1. Zn substituting for Ni at the Σ5 (310)[001] symmetric tilt grain boundary in CsCl-type NiAl, most stable site, one solute atom per 0.78 nm²: DFT (r2SCAN) solute-to-nearest-Ni distance for the Zn solute 2.31 Å, solute-to-nearest-Al distance for the Zn solute 2.56 Å, atoms-in-molecules (AIM) charge of the Zn solute atom -0.49 e, V_Voronoi of the Zn solute 13.8 Å3